Formula & Space group & System & experiment & Theory & Bulk modulus [GPa] \\
\hline
ordered Hg₀.₅Zn₀.₅As₂ & C2 & - & - & r2SCAN meta-GGA & 38 \\
CrP2O7 & P-1 & - & - & r²SCAN+U & 54 \\
SnBa₃O & Cmcm & - & - & r2SCAN meta-GGA & 34 \\
HfAuGa & Pnma & - & - & r2SCAN meta-GGA & 151 \\
FeMnGeO₄ & Pnma & - & - & r²SCAN+U+rVV10 & 130 \\
CoMn₃Ta₂ & P6₃/mmc & - & - & r2SCAN meta-GGA & 165 \\
Mg4Ni2GeO8 & I4/mmm & - & - & r²SCAN+U & 163 \\
FePSe & P2₁/c & - & - & r2SCAN meta-GGA & 147 \\
Mn₄CsNCl₆ & Pm & - & - & r²SCAN+U+rVV10 & 26 \\
Mg14AlCr3O6(CO3)14 & R3 & - & - & r2SCAN meta-GGA & 120 \\
ZnCuIr₂MgY & Cm & - & - & r2SCAN meta-GGA & 149 \\
AlCoMgCu₄Cs₄F₂₄ & P2/m & - & - & r²SCAN+U & 45 \\
AlPt₂Li & P2₁ & - & - & r2SCAN meta-GGA & 143 \\
ReTiSr₂O₆ & Fm3̄m & - & - & r²SCAN+U & 192 \\
MnHf₅Sb₃ & P6₃/mcm & - & - & r2SCAN meta-GGA & 124 \\
InCdMgCuSe₄ & I4̄ & - & - & r²SCAN+rVV10 & 58 \\
SnInCr₂Ti₄ & P4̄m2 & - & - & r2SCAN meta-GGA & 103 \\
CoZnSe₂ & P4̄m2 & - & - & r²SCAN+rVV10 & 67 \\
Sn₂Pd₂S₁₅ & P1 & - & - & r²SCAN+rVV10 & 25 \\
NbAlMg₂O₆ & R3 & - & - & r2SCAN meta-GGA & 176 \\
VScO₃ & R3̄ & - & - & r2SCAN meta-GGA & 203 \\
epsilon-diiron nitride & P3̄1m & - & Fe2N (ζ, Pbcn): bulk modulus 162 GPa & r2SCAN meta-GGA & 171 \\
Ir₂CrTi & I4/mmm & - & - & r2SCAN meta-GGA & 241 \\
BeCa₂O₃ & Cmcm & - & - & r2SCAN meta-GGA & 121 \\
Fe₃Zn₉N₈ & P1̄ & - & - & r2SCAN meta-GGA & 148 \\
Sc2NiGa & Fm-3m & - & - & r2SCAN meta-GGA & 101 \\
V₄Cr₂AlN₇ & R3̄m & no spin & - & r2SCAN meta-GGA & 342 \\
scandium thiophosphate & P2₁/c & - & - & r2SCAN meta-GGA & 10 \\
Ni₄HgTl₃O₁₄ & R3̄m & - & - & r2SCAN meta-GGA & 203 \\
WMgNa₄O₆ & C2/c & - & - & r²SCAN+rVV10 & 95 \\
BeY₂O₄ & I4/mmm & - & - & r2SCAN meta-GGA & 202 \\
PdFe₂Si₂ & C2/m & - & - & r2SCAN meta-GGA & 133 \\